First-principles data

Task: estimate the PBEsol+SOC result for a neutral H interstitial in HfTi₂GeO₈ (space group #6) (calculated in a cell of 24 atoms).
Answer: largest orbital moment magnitude on any atom 0.005 μ_B